## SrTi5O11 [P21/c]
r2SCANh results
calculated bandgap energy: 4.03 eV

## phenacite-type Ge3N4
an optimally tuned hybrid with spin-orbit coupling results
calculated bandgap energy: 4.09 eV

## cubic ZnS
DD-RSH-CAM with spin-orbit coupling results
calculated bandgap energy: 3.95 eV
expt.: band gap = 3.8 eV (cubic, single crystal)

## Na4MgIn(PO4)3 [#161]
HSE06 hybrid DFT results
calculated bandgap energy: 5.74 eV